Calculated properties

| Compound | Case | Functional | Remark | Result |
|---|---|---|---|---|
| amorphous GeSe2 | one HF molecule, at one cell's bottleneck, centred 2.47 Å from the nearest atom of the undisturbed glass, closest contact H to Se 2.36 Å | transition-state theory on r2SCAN+rVV10 | not checked against measurements; a learned potential made the glass; what the saddle joins is unconfirmed; the top is approximate, as no saddle converged; uncertain by an order of magnitude or more; a real film may be far more permeable | decimal logarithm of the permeability P (mol m⁻¹ s⁻¹ Pa⁻¹) of that simulation cell in the dilute-gas limit at 200 °C -14.3; decimal logarithm of the permeability P (mol m⁻¹ s⁻¹ Pa⁻¹) of that simulation cell in the dilute-gas limit at 400 °C -14.3 |
| a-ZrSiO4 | one Ar atom | transition-state theory on r2SCAN on r2SCAN+rVV10 geometries | not checked against measurements; a learned potential made the glass; uncertain by an order of magnitude or more; a real film may be far more permeable | log10 of the permeability coefficient in mol/(m·s·Pa) at infinite dilution and 25 °C, median over 5 simulation cells -63.0; log10 of the permeability coefficient in mol/(m·s·Pa) at infinite dilution and 200 °C, median over 5 simulation cells -45.0; log10 of the permeability coefficient in mol/(m·s·Pa) at infinite dilution and 400 °C, median over 5 simulation cells -35.9; log10 of the permeability coefficient in mol/(m·s·Pa) at infinite dilution and 900 °C, median over 5 simulation cells -26.6 |
| amorphous Na2Si2O5 | one triplet O2 molecule, at one cell's bottleneck, in a ring of 4 Na, 2 Si and 6 O atoms, centred 1.42 Å from the nearest atom of the undisturbed glass, closest contact O to O 2.56 Å | transition-state theory on r2SCAN+rVV10 | not checked against measurements; a learned potential made the glass; bonds of the glass change; the search can miss sites where the gas takes an electron or reacts; uncertain by an order of magnitude or more; a real film may be far more permeable | decimal logarithm of the permeability P (mol m⁻¹ s⁻¹ Pa⁻¹) of that simulation cell in the dilute-gas limit at 25 °C -28.8; decimal logarithm of the permeability P (mol m⁻¹ s⁻¹ Pa⁻¹) of that simulation cell in the dilute-gas limit at 200 °C -23.7; decimal logarithm of the permeability P (mol m⁻¹ s⁻¹ Pa⁻¹) of that simulation cell in the dilute-gas limit at 400 °C -21.0 |
| amorphous Ga2O3 | one Ne atom | transition-state theory on PBE0-D3(BJ) on r2SCAN+rVV10 geometries | not checked against measurements; a learned potential made the glass; uncertain by an order of magnitude or more; a real film may be far more permeable; in some cells the barrier is only a lower bound for its path, or one of the path's saddles is unconfirmed, so the barrier may be too low, or a lower path may be missing | log10 of the permeability coefficient in mol/(m·s·Pa) at infinite dilution and 25 °C, median over 5 simulation cells -56.5; log10 of the permeability coefficient in mol/(m·s·Pa) at infinite dilution and 200 °C, median over 5 simulation cells -40.9; log10 of the permeability coefficient in mol/(m·s·Pa) at infinite dilution and 400 °C, median over 5 simulation cells -33.0 |
| amorphous As2Se3 | one Ar atom | transition-state theory on rev-vdW-DF2 on r2SCAN+rVV10 geometries | not checked against measurements; a learned potential made the glass; uncertain by an order of magnitude or more; a real film may be far more permeable; in some cells one of the path's saddles is unconfirmed, so the barrier may be too low, or a lower path may be missing, or the top is approximate, as no saddle converged | log10 of the permeability coefficient in mol/(m·s·Pa) at infinite dilution and 25 °C, median over 5 simulation cells -30.1; log10 of the permeability coefficient in mol/(m·s·Pa) at infinite dilution and 200 °C, median over 5 simulation cells -24.1; log10 of the permeability coefficient in mol/(m·s·Pa) at infinite dilution and 400 °C, median over 5 simulation cells -21.1 |
| a-TiSi2O6 | one CO2 molecule, at one cell's bottleneck, in a ring of 3 Ti, 3 Si and 6 O atoms, centred 2.28 Å from the nearest atom of the undisturbed glass, closest contact O to O 2.58 Å | transition-state theory on r2SCAN+rVV10 | not checked against measurements; a learned potential made the glass; may hold only below about 10^3 Pa; for the intact gas, which may also react with the glass; uncertain by an order of magnitude or more; a real film may be far more permeable | decimal logarithm of the permeability P (mol m⁻¹ s⁻¹ Pa⁻¹) of that simulation cell in the dilute-gas limit at 25 °C -29.4 |
| a-Zr2Al2O7 | one H2 molecule, single-cell bottleneck, center-to-nearest-atom distance 1.3 Å in the pristine glass, closest approach 1.61 Å between H and O | transition-state theory on r2SCAN+rVV10 | not checked against measurements; a learned potential made the glass; bonds of the glass change; for the intact gas, which may also react with the glass; the gas reacts beyond the saddle; uncertain by an order of magnitude or more; a real film may be far more permeable | decimal logarithm of the permeability P (mol m⁻¹ s⁻¹ Pa⁻¹) of that simulation cell in the dilute-gas limit at 25 °C -55.1; decimal logarithm of the permeability P (mol m⁻¹ s⁻¹ Pa⁻¹) of that simulation cell in the dilute-gas limit at 200 °C -39.9; decimal logarithm of the permeability P (mol m⁻¹ s⁻¹ Pa⁻¹) of that simulation cell in the dilute-gas limit at 400 °C -32.2 |
| a-GeS2 | one NH3 molecule, single-cell bottleneck, center-to-nearest-atom distance 2.23 Å in the pristine glass, closest approach 2.23 Å between N and Ge | transition-state theory on r2SCAN+rVV10 | not checked against measurements; a learned potential made the glass; may hold only below about 10^-7 Pa; a lower path may be missing; uncertain by an order of magnitude or more; a real film may be far more permeable | decimal logarithm of the permeability P (mol m⁻¹ s⁻¹ Pa⁻¹) of that simulation cell in the dilute-gas limit at 25 °C -15.7 |
| SiO2 (amorphous, Si:OH = 6:1, model formula Si36O75H6) | one Cl2 molecule | transition-state theory on rev-vdW-DF2 on r2SCAN+rVV10 geometries | not checked against measurements; the glass is a bond-switching model; may hold only below about 10^3 Pa; uncertain by an order of magnitude or more; a real film may be far more permeable; in some cells a lower path may be missing, or counted from a lower form of the glass | log10 of the permeability coefficient in mol/(m·s·Pa) at infinite dilution and 25 °C, median over 5 simulation cells -39.2 |
| a-SnO2 | one H2 molecule | transition-state theory on rev-vdW-DF2 on r2SCAN+rVV10 geometries | not checked against measurements; a learned potential made the glass; for the intact gas, which may also react with the glass; uncertain by an order of magnitude or more; a real film may be far more permeable; in some cells a lower path may be missing | log10 of the permeability coefficient in mol/(m·s·Pa) at infinite dilution and 25 °C, median over 5 simulation cells -50.4; log10 of the permeability coefficient in mol/(m·s·Pa) at infinite dilution and 200 °C, median over 5 simulation cells -36.8; log10 of the permeability coefficient in mol/(m·s·Pa) at infinite dilution and 400 °C, median over 5 simulation cells -29.9 |
| amorphous Si44O66 (SiOₓ, x = 1.5) | one HF molecule | transition-state theory on r2SCAN on r2SCAN+rVV10 geometries | not checked against measurements; the glass is a bond-switching model; uncertain by an order of magnitude or more; a real film may be far more permeable; in some cells a lower path may be missing | log10 of the permeability coefficient in mol/(m·s·Pa) at infinite dilution and 200 °C, median over 5 simulation cells -18.0; log10 of the permeability coefficient in mol/(m·s·Pa) at infinite dilution and 400 °C, median over 5 simulation cells -17.1; log10 of the permeability coefficient in mol/(m·s·Pa) at infinite dilution and 900 °C, median over 5 simulation cells -16.2 |
| methyl-terminated OSG (SiCOH) with Me/Si = 1.0 (Si22C22O33H66 cell) | one NO molecule | transition-state theory on rev-vdW-DF2 on r2SCAN+rVV10 geometries | not checked against measurements; the glass is a bond-switching model; the search can miss sites where the gas takes an electron or reacts; uncertain by an order of magnitude or more; a real film may be far more permeable; in some cells the gas only turns or shifts at the saddle, or the barrier is only a lower bound for its path, or a lower path may be missing, or what the saddle joins is unconfirmed, or the top is approximate, as no saddle converged, or one of the path's saddles is unconfirmed, so the barrier may be too low | log10 of the permeability coefficient in mol/(m·s·Pa) at infinite dilution and 25 °C, median over 5 simulation cells -17.9; log10 of the permeability coefficient in mol/(m·s·Pa) at infinite dilution and 200 °C, median over 5 simulation cells -16.8; log10 of the permeability coefficient in mol/(m·s·Pa) at infinite dilution and 400 °C, median over 5 simulation cells -16.1 |